{"formula": "diamond cubic elemental silicon", "case": "nearest-neighbor Se_{Si}–Au_{Si} pair, charge 0, spin 1/2, about Cs symmetry, nucleus: Au with 3 Si at 2.35 to 2.37 Å and 1 Se at 2.76 Å, part of the defect and with the most spin", "xc": "DD-PBE0 on HSE06 geometries", "remark": "transition-metal guests' couplings missed their lab check; sensitive to the k-mesh; the orbital term is left out, and may be large", "¹⁹⁷Au isotropic hyperfine coupling constant [MHz]": -33.5, "axial hyperfine constant b of the ¹⁹⁷Au nucleus (where A∥ = a + 2b) [MHz]": 19.2}